VCrMnGe (space group F-43m) / PBEsol (remark: doubtful; without LO-TO splitting) / highest Γ-point phonon frequency: 288 cm-1
AuBi (space group P4/mmm) / PBEsol / density of states within about 0.2 eV of the Fermi energy: 0.417 states/eV per atom / ⟨vF⟩: 11.16 10⁵ m/s
CmSe2 (space group P4/nmm) / r2SCAN / volume: 23.8 Å³/atom
TaSn3SSe7 (space group P3m1), +1% biaxial strain in the (0001) plane / HSE06+D3(BJ) / volume: 23.4 Å³/atom
C4HP5 (space group P2_1/c) / PBEsol+D3(BJ) (remark: doubtful: it includes the strain energy of another functional's geometry) / ΔEf: 0.79 eV per atom
Li2ZnGeSe4 (space group I-42m), on the lattice of Li2ZnGeS4 / r2SCAN / electron effective mass: 0.29 m_e
C2H9N11O8 (space group C2/c), at 2 GPa / r2SCAN+D3(BJ) (remark: doubtful: two programs disagree under rVV10) / reciprocal of the direction-averaged inverse hole effective mass: 4.124 m_e
InGa6As7 (space group R3) / r2SCAN / volume: 23.5 Å³/atom
InGaAlP3 (space group I4mm), on the lattice of InGaAlAs3 / r2SCAN / density of states within about 0.2 eV of the Fermi energy: 0.303 states/eV per atom
Ta3Pb (space group I-42m), -4.5% biaxial strain in the (110) plane, other dimensions held / r2SCAN / density of states within about 0.4 eV of the Fermi energy: 0.598 states/eV per atom / strain energy: 98.62 meV per atom / mean biaxial stress (tension positive): -18.58 GPa
YbAg2 (space group Fd-3m) / PET-OMat-S (machine-learned potential) / isotropic shear modulus μ (Hill approximation): 18.68 GPa / E_Hill: 51.81 GPa / elastic constant C11: 93.95 GPa / elastic constant C12: 67.21 GPa / elastic constant C44: 23.38 GPa / νH: 0.387
MgAl2Se2S2 (space group C2) / PBEsol / volume: 23.1 Å³/atom
alpha-diiron trioxide (space group R-3c), at 5 GPa / HSE12s (remark: doubtful: the result may owe much to the strain of another method's geometry) / net magnetization: 0.40 μB per atom; vs expt.: Fe2O3 (α (hematite), R-3c) at ambient pressure: saturation moment per atom 0.002 μB (in a saturating field, along perpendicular to [111], weak ferromagnetic moment of canted antiferromagnet)
Rh4InAl3 (space group P4/mmm), -2% biaxial strain in the (001) plane / AM05 / density of states within about 0.2 eV of the Fermi energy: 0.291 states/eV per atom
SrIn (space group Cmcm) / PET-OMAD-S (machine-learned potential) / bulk modulus B0: 27 GPa
C2N2Se (space group Cmce), at 2 GPa / r2SCAN+D3(BJ) / lattice constant a: 8.847 angstrom / lattice parameter b: 6.913 angstrom / lattice parameter c: 11.65 angstrom / crystallographic density Dx: 2.442 g cm⁻³ / avg. NN distance rNN: 1.293 angstrom / shortest Se–X distance (X in the first shell): 1.851 angstrom
Pt8Al (space group I4/mmm), -2% uniaxial strain along [001] / PBEsol / density of states within about 0.2 eV of the Fermi energy: 0.914 states/eV per atom / strain energy: 2.670 meV per atom / uniaxial stress (tension positive): -2.825 GPa
alpha-perfluoromethane, at 6 GPa / rVV10 / calculated minimum direct band gap: 9.770 eV
Au4Ga4TeSe7 (space group Pm) / r2SCAN (remark: doubtful: it includes the strain energy of another functional's geometry) / ΔEf: -0.39 eV per atom
Co3Mo2Al (space group P4/mmm), on the lattice of Ti3Mo2Al / MGGAC / net magnetization: 1.01 μB per atom
VNi7 (space group Fm-3m), +3% biaxial strain in the (001) plane / PBEsol / net magnetization: 0.20 μB per atom
Pb3CGe2 (space group Imm2), at 6 GPa / r2SCAN / lattice constant a: 4.074 angstrom / lattice parameter b: 12.39 angstrom / lattice parameter c: 5.858 angstrom / crystallographic density Dx: 8.746 g cm⁻³ / avg. NN distance rNN: 2.397 angstrom / average Pb-site bond length (first coordination sphere): 2.304 angstrom
MgPt2 (space group Fd-3m) / LAK (remark: doubtful: it includes the strain energy of another functional's geometry) / ΔEf: -0.52 eV per atom
PdPtNi4B2 (space group Amm2), +1.6% biaxial strain in the (001) plane, other dimensions held / r2SCAN / density of states within about 0.2 eV of the Fermi energy: 0.640 states/eV per atom / strain energy: 8.215 meV per atom / mean biaxial stress (tension positive): 7.605 GPa